DFT results

Task: estimate the PBEsol result for GeO$_3$Zn (space group Ibam).
Answer: harmonic mean of the directional hole effective masses 1.450 m0

Q: What does HSE06 give for Zr6Ga2P (space group P-62m)?
A: The density of states within about 0.4 eV of the Fermi energy is 0.625 states/eV per atom, the G$_{Hill}$ is 78.01 GPa, the aggregate Young's modulus Y (VRH) is 194.4 GPa, the elastic constant C$_{11}$ is 224.2 GPa, the elastic constant C$_{12}$ is 68.31 GPa and the elastic constant C$_{13}$ is 89.73 GPa.

Task: estimate the MEAM (force field) result for Co$_3$Mn (space group P$\bar{6}$m2).
Answer: lowest q = 0 optical phonon frequency ν$_{opt}$ (minus sign if imaginary) 97.86 1/cm

Task: estimate the r²SCAN+D3(BJ) result for Au$_3$Pd (space group Pmm2).
Answer: density of states within about 0.4 eV of the Fermi energy 0.334 states/eV per atom